## Ge2Ga2Se5 (P-3m1)
DFT (LDA) results
density of states within about 0.2 eV of the Fermi level: 0.189 states/eV per atom
elastic constant C11: 68.46 GPa
elastic constant C12: 75.28 GPa
elastic constant C13: 21.35 GPa
elastic constant C33: 45.49 GPa
elastic constant C44: 3.45 GPa

## B2 TiPt (Pm-3m)
DFT-PBE results
density of states within about 0.2 eV of the Fermi level: 1.450 states/eV per atom